Calculated properties

Calculations on the band of the bend of OH bonded to two Hf (the 3rd highest in wavenumber of 3 such; one mode per cell) at the reacting site before the step O-H* + HfCp2Cl2 → O-Hf(C5H5)2Cl* + HCl on hydroxyl-terminated monoclinic HfO₂(1̄11) with 2.3 terminal and 2.3 bridged OH per nm² (1.3 nm² cell) with GGA-PBEsol (remark: not checked against measurements; other bonds also changed, which the equation doesn't show; less sure, as it couples to atoms that were held) yield an infrared intensity (per cell, field normal to the surface) of 41 km/mol.
Calculations on the Be_{Mo} defect in rhombohedral MoS₂ with r2SCAN+rVV10 with HSE06 band edges (remark: a lower state may be missing; such peaks were too low in GaN) yield an emission peak if radiative (hole capture at charge -2) of 0.86 eV.
Calculations on La on Hf's site next to La on Hf's site in HfSiO4 (I41/amd) (charge -1, spin 1/2, about C2h symmetry, nucleus: La with 8 O at 2.27 to 2.50 Å, part of the defect, 2.33 Å from the atom with the most spin, mean of 2 alike) with HSE yield a net spin on the atom (in its Voronoi cell) of 0.012 electrons, a net s spin on the atom (in its PAW sphere) of 0.002 electrons, a net p spin on the atom (in its PAW sphere) of 0.021 electrons and a net d spin on the atom (in its PAW sphere) of -0.011 electrons.
Calculations on F⁻-induced Si-H bond rupture in the Si(GeH₃)₃-H cluster of SiGe, with NH₄⁺, in water (3 further explicit waters, etchant at 1 mol/L, its parts already together, associative path) with ωB97M-V/C-PCM//B3LYP-D4 (remark: this method missed its lab check; the change with temperature is unreliable) yield a log10 of the Eyring rate per bond in s⁻¹ (80 °C, 1 mol/L of preassociated etchant) of -4.4.
Calculations on vanadium incorporated on the La sublattice in A-La₂O₃ (charge 0, spin 1, about C3v symmetry, nucleus: La with 7 O at 2.36 to 2.75 Å, 3.93 Å from the atom with the most spin, mean of 6 alike) with HSE yield a net spin on the atom (in its Voronoi cell) of 0.001 electrons and a net d spin on the atom (in its PAW sphere) of 0.001 electrons.
With harmonic transition-state theory on RPBE//rev-vdW-DF2, we obtain for CH₃OH* → CH₂OH* + H* on Ir(111) already carrying 2.9 × 10¹⁴ PF₃/cm² (1.03 nm² cell) a log10 of the forward rate constant in s⁻¹ (200 °C) of 5.7, a log10 of the forward rate constant in s⁻¹ (300 °C) of 7.0, a log10 of the forward rate constant in s⁻¹ (400 °C) of 7.9 and a log10 of the backward rate constant in s⁻¹ (300 °C, per site at unit coverages) of 6.9.
With r²SCAN, we obtain for Cl on C's site next to interstitial H in 4H-SiC (P63mc) (on the quasi-cubic site of C, net spin 0 μB at charge +2 and 1 μB at charge +1) (remark: depends on the cell's size; this method missed its lab check) a transition level above valence band (+2/+1) of 1.80 eV and a transition level below conduction band (+2/+1) of 0.81 eV.
Calculations on the Σ17 (530)[001] symmetric tilt grain boundary in diamond-cubic Ge with HSE (remark: from thin grains and few k-points, so it can be tenths of an eV off) yield a calculated band gap of 0.55 eV, a highest occupied level relative to the bulk valence band maximum of -0.10 eV and a lowest empty level relative to the bulk conduction band minimum of -0.27 eV.